Calculated properties

ScAl (Pm-3m, #221), substitutional potassium on the scandium site; PBEsol on r²SCAN geometries (remark: not checked against measurements; may not be converged with the cell's size); heat of solution of potassium (references: bulk K and bulk Sc) 3.01 eV
InAs (F-43m, #216), isotropic in-plane tensile strain, (111) orientation, out-of-plane lattice spacing optimized; RPBE; average in-plane true stress at 0.8% biaxial strain 0.75 GPa; average in-plane true stress at 2% biaxial strain 1.78 GPa; average in-plane true stress at 4% biaxial strain 3.28 GPa; average in-plane true stress at 6% biaxial strain 4.49 GPa; average in-plane true stress at 8% biaxial strain 5.45 GPa; average in-plane true stress at 10% biaxial strain 6.18 GPa
amorphous oxide of In and Zn in the atomic ratio 2:1, O atom (bonded to 2 In and 2 Zn; 3.80 Å from the defect) at interstitial H (charge -1; as H on metal; nearest metals In at 1.8 Å, In at 1.9 Å, Zn at 2.9 Å, In at 3.0 Å and In at 3.2 Å); DFT-r2SCAN (remark: such values missed their lab check; a learned potential made the glass; usually not the lowest form at this charge); C_Q(¹⁷O) -2.38 MHz; electric-field-gradient (EFG) asymmetry η 0.84
amorphous Si40C44H60 (SiC:H, [H] = 42 at.%), reaction Si-C + CH3OH → Si-OCH3 + H-C of one molecule with one Si-C bond, at one 1.91 Å bond picked for a low transition state, with the attacked Si bonded to 1 H and 3 C, and the leaving C to 1 H and 3 Si at angles of 101°, 103° and 131° to the bond, in the product; r²SCAN+rVV10 (remark: the glass is a bond-switching model); Bader charge on the attacked Si atom 2.87 e; net atomic charge of the leaving C from Bader analysis -1.42 e; QTAIM charge of the molecule's O atom -1.38 e; net atomic charge of the transferred H from Bader analysis 0.00 e
polar o-phase (Pca21) Hf0.5Zr0.5O2 (011) film with 8 layers of metal ions and vacuum on both sides, peroxo species formed by adding 3 O to each surface of a 37 Å² cell, c-axis polarization, Hf and Zr occupying alternate cation planes; r²SCAN+rVV10 (remark: not checked against measurements); mean bond length of peroxide O bound to 3 cations (at the polarization's negative face) 2.25 Å; mean Bader charge of peroxide O bound to 3 cations (at the polarization's negative face) -0.77 e
bare niobium (110) facet, etch step CF4(g) → CF (on 3 Nb) + 3 F (each on 3 Nb) (CF4 breaking its C-F bond), 1.23 nm² slab cell; r²SCAN+rVV10 (remark: not checked against measurements); adsorption energy before reaction (negative if bound) -0.18 eV; product energy with respect to the separated reactants -7.55 eV
cubic Y2O3 (Ia-3, #206), substitutional aluminum on the yttrium site complexed with the oxygen self-interstitial, charge +1, spin 1/2, on the Y site with 6 O at a mean 2.28 Å, about C1 symmetry, nucleus: Y with 6 O at 2.22 to 2.36 Å, 2.32 Å from the atom with the most spin; DD-PBE0 on HSE06 geometries (remark: this charge is never the stable one; the isotropic part lacks core polarization); isotropic part of the ⁸⁹Y hyperfine tensor 5.66 MHz; ⁸⁹Y dipolar hyperfine coupling constant T (A∥ = A_iso + 2T) 0.16 MHz
beta-Si3N4 (P63/m), interstitial Ir, charge -2, spin 1/2, about C3h symmetry, nucleus: Si with 4 N at 1.72 to 1.74 Å, 6.05 Å from the atom with the most spin, mean of 6 alike; r²SCAN on HSE06 geometries (remark: this charge is never the stable one); local spin population from Voronoi analysis 0.000 electrons
Cl transfer to the surface (NbCl5* → NbCl4* + Cl*) on the Si-terminated NbSi2(10-12) slab with a preadsorbed H layer of 9.8 atoms nm⁻², slab cell with a surface area of 1.53 nm²; r²SCAN+rVV10//rev-vdW-DF2 (remark: the same calculation in rev-vdW-DF2 missed its lab check on clean surfaces' barriers; the surface itself rearranges; the layer rearranges into a higher form than its reference, and a lower one may exist); activation energy from the adsorbed reactant 0.33 eV; apparent activation energy relative to the gas-phase reactant -1.05 eV; coverage-induced shift of the transition-state energy from its clean-surface value, both relative to the gas phase 1.52 eV
alpha-Al2O3 (R-3c), Tc on Al's site, charge +3, spin 1/2, about C1 symmetry, nucleus: Al with 6 O at 1.81 to 2.08 Å, 3.61 Å from the atom with the most spin; DD-PBE0 on HSE06 geometries (remark: the isotropic part lacks core polarization); isotropic component of the aluminum-27 hyperfine interaction 4.17 MHz; ²⁷Al anisotropic hyperfine constant b (A∥ = a + 2b) 1.19 MHz
Cu (Fm-3m, #225), ordered alloy with Al substituting for 1 of 16 Cu atoms, Cu15Al (neutral, Im-3m), loaded in tension along [110] with the transverse and shear stresses relaxed; DFT-r2SCAN; length of the most stretched Cu–Cu bond at 0% tensile strain 2.530 Å; length of the most stretched Cu–Cu bond at 1% tensile strain 2.558 Å; length of the most stretched Cu–Cu bond at 2.5% tensile strain 2.600 Å; length of the most stretched Cu–Cu bond at 5% tensile strain 2.672 Å; length of the most stretched Cu–Cu bond at 6.2% tensile strain 2.708 Å; length of the most stretched Cu–Cu bond at 6.9% tensile strain 2.727 Å
4H-SiC, substitutional silver on the silicon site, 4H polytype, charge -1, spin 1, on the hexagonal site of Si, about C3v symmetry, nucleus: C with 3 Si at 1.80 to 1.81 Å and 1 Ag at 2.13 Å, 3.53 Å from the atom with the most spin; DFT-HSE06; ¹³C Fermi contact term a -3.77 MHz; ¹³C anisotropic hyperfine parameter b (A∥ = a + 2b) -0.75 MHz; local spin population from Voronoi analysis 0.021 electrons; spin-up minus spin-down s occupation in the atom's PAW sphere -0.001 electrons; local p-channel spin population (PAW-sphere projection) 0.008 electrons
indium interstitial near the heterointerface of an amorphous HfO2 film on amorphous In3GaZn2O8, 1.0 Å into the amorphous HfO2 from interface 1, bonded to 4 O at charge +3, bonded to 1 In + 3 O at charge +1; DFT-HSE06 (remark: one site in one model); net spin magnetic moment in charge state +3 0.00 Bohr magnetons; length of the shortest bond formed by the In atom, with O, charge state +3 2.004 Å; atomic charge of In in the intrinsic atomic orbital basis, charge state +3 1.15 e
the aqueous cleavage of the Si-Ge bond of SiF3-Ge(SiH3)3 (a cluster model of SiGe) by OH⁻, 3 further explicit waters, etchant at 1 mol/L, associative path; LC-ωPBE-D3(BJ)/SMD//B3LYP-D4 (remark: this method missed its lab check); relative free energy ΔG of the adduct IM1 at 25 °C (separated reactants taken as zero) -71.8 kJ mol⁻¹; ΔG_TS2 relative to the free reactants (Si-Ge breaking, T = 25 °C) -25.7 kJ mol⁻¹; G(INT2) − G(separated reactants) at 25 °C (bond broken, new group on the center) -39.3 kJ mol⁻¹; ΔG(TS3, Si–O formation) vs. separated reactants at 25 °C -28.7 kJ mol⁻¹; G(Int3) − G(separated reactants) at 25 °C (Int3: bond cleaved, new group on the centre) -43.6 kJ mol⁻¹; relative Gibbs energy of intermediate 4 with respect to the separated reactants, with the bond broken and a new group attached to the center, at 25 °C -40.4 kJ mol⁻¹
substitutional H at a site 2.2 Å below the Ti(0001) surface, H in a side position in the vacancy, including vacancy formation; BEEF-vdW on rescaled rev-vdW-DF2 geometries (remark: the same calculation in rev-vdW-DF2 missed its lab check on pure metals; magnetic, but relaxed without spin; a whole plane shifted sideways, so it may depend on the slab's size; metastable, as a structure with a displaced host atom lies over 1 eV lower); substitutional energy of H in place of Ti (H from ½ H2 gas, Ti to bulk Ti) 1.43 eV; segregation energy relative to the equivalent site 4.5 Å below the surface (negative if this site is favored) -0.13 eV
interstitial-type O defect near the interface of an orthorhombic Hf0.5Zr0.5O2(100) layer on non-crystalline SiO2, amorphous SiO2 layer, 4.4 Å away from interface 1, bonded to 2 silicon atom(s) when the charge is 0 and 2 when it is -2; HISS (remark: one site in one model; the defect moves or rebonds away from this site; the same calculation in HSE06 missed its lab check); trap energy above the o-Hf0.5Zr0.5O2 valence band maximum, 0/-1 transition 3.58 eV
AlN, substitutional platinum on the aluminum site, charge -1, spin 1, about Cs symmetry, nucleus: N with 3 Al at 1.82 to 1.85 Å and 1 Pt at 2.17 Å, 2.17 Å from the atom with the most spin, mean of 2 alike; r²SCAN on HSE06 geometries; ¹⁴N NQCC 2.17 MHz; local spin population from Voronoi analysis 0.183 electrons
GaAl7N8 (Cm), Pd on Ga's site, an ordered alloy; DD-RSH-CAM; emission FWHM at room temperature for electron capture in charge state 0 0.55 eV
amorphous Ga-Zn oxide (Ga:Zn = 2:1), Ga atom (bonded to 4 O at 1.80 to 1.86 Å), defect-free, quenched sample 4; LAK on r²SCAN geometries (remark: such values missed their lab check; a learned potential made the glass); ⁷¹Ga QCC (C_Q) -18.0 MHz
amorphous In-Ga-Zn oxide (In:Ga:Zn = 2:1:2), O atom (bonded to 1 In, 1 Ga and 1 Zn; 3.19 Å from the defect) at two interstitial H from a split H2 (charge 0; as one H on metal and a hydroxyl; the metals nearest to either H are In at 1.9 Å, Zn at 2.4 Å, Zn at 2.4 Å, Zn at 2.5 Å and Zn at 2.5 Å); HSE06 on r²SCAN geometries (remark: such values missed their lab check; a learned potential made the glass); C_Q(¹⁷O) 5.32 MHz
amorphous oxide of Ga and Zn in the atomic ratio 1:5, nearest metal to an H on metal at an O vacancy holding two H (charge +2); LAK on r²SCAN geometries (remark: such values missed their lab check; a learned potential made the glass; some sites include a lasting rearrangement of the glass); mean absolute ⁷¹Ga quadrupolar coupling constant C_Q over 4 sites where that atom is Ga 9.8 MHz; ⁷¹Ga nuclear quadrupole coupling constant C_Q (smallest absolute value, 4 sites with Ga in that position) 7.3 MHz; ⁷¹Ga QCC magnitude (C_Q), max. of 4 sites where the metal is Ga 13.5 MHz; 1σ spread in the absolute ⁷¹Ga quadrupole coupling constant C_Q across 4 sites where the atom is Ga 2.8 MHz
h-BN (P63/mmc), B on N's site next to C on N's site, at the measured lattice, charge 0, spin 1/2, about C1 symmetry, nucleus: B with 2 N at 1.43 to 1.45 Å and 1 C at 1.54 Å, 2.56 Å from the atom with the most spin; PBEsol on HSE06 geometries; isotropic ¹¹B hyperfine coupling constant 12.7 MHz; dipolar hyperfine coupling T of ¹¹B (A∥ = a_iso + 2T) 2.18 MHz; ¹¹B quadrupolar coupling constant C_Q 3.68 MHz; local spin population from Voronoi analysis 0.029 electrons
m-ZrO2, substitutional hafnium on the zirconium site complexed with the oxygen self-interstitial, charge -1, spin 1/2, about C1 symmetry, nucleus: Zr with 8 O at 2.07 to 2.36 Å, 2.21 Å from the atom with the most spin; PBEsol on HSE06 geometries (remark: this charge is never the stable one; the isotropic part is numerically unsure by about 3 MHz; the isotropic part lacks core polarization); ⁹¹Zr Fermi contact term A_iso 9.74 MHz
amorphous In2O3 (a-In2O3), O atom (bonded to 4 In at 2.17 to 2.19 Å), pristine structure from quench run 7; LAK on r²SCAN geometries (remark: such values missed their lab check; a learned potential made the glass; the sign means little, as η is near 1); C_Q(¹⁷O) -1.01 MHz